- rhombohedral Mg3ZnS2Te2 (space group R3m, #160): DFT-r2SCAN hole mass (harmonic mean over directions) 0.372 m_e
- monoclinic La6BiPSe4 (space group C2/m, #12): DFT-PBEsol density of states within about 0.4 eV of the Fermi level 0.494 states/eV per atom, shear modulus (Hill average) 36.79 GPa, Young's modulus (Hill average) 94.12 GPa, Poisson's ratio (Hill average) 0.279, longitudinal speed of sound in a polycrystal 4.217 km/s, transverse speed of sound in a polycrystal 2.334 km/s
- tetragonal Ga2SnTe (space group I-42d, #122): DFT-HSE06 lattice constant a 6.206 Å, lattice constant c 12.52 Å, density 5.313 g/cm³, mean distance to the nearest neighbour 2.664 Å, mean distance from Te to its 4 nearest neighbours 2.763 Å
- tetragonal LiY2AuO2Te2 (space group P-4m2, #115): OFR2 volume 19.2 Å³/atom